Compound	Symmetry	Case	Functional	Remark	¹⁷⁷Hf HFC principal value A_ii (lowest in magnitude) [MHz]	Principal component of A(¹⁷⁷Hf) with the second-largest magnitude [MHz]	¹⁷⁷Hf principal hyperfine coupling constant (largest in magnitude) [MHz]
monoclinic hafnia	P21/c	defect pair of La substituting for Hf and the O vacancy (LaHf–VO), charge -2, spin 1/2, on the O site with 3 Hf at a mean 2.08 Å, about C1 symmetry, nucleus: Hf with 7 O at 2.05 to 2.24 Å, 3.53 Å from the atom with the most spin	HSE06	hardly checked against measurements for such a metal; the orbital term is left out, and may be large; the isotropic part lacks core polarization	13.7	14.4	15.8